Computed values

- triclinic Zn5O2(AsO4)2 (P-1): r²SCAN+U ρ 5.25 g cm⁻³, ΔE vs. competing phases 38 meV/atom